Computed values

At the r²SCAN level, Se1 Si1 Zr2 (Cmcm) shows a mass density of 6.31 g/cm³, an energy relative to competing phases of 42 meV atom⁻¹, an E_coh of 5.86 eV per atom and a DOS at E_F of 0.44 per eV per atom.
At the HSE06+D3 level, chalcopyrite CuGaTe₂ (I4̄2d) shows a net spin moment of 0.00 μB/atom.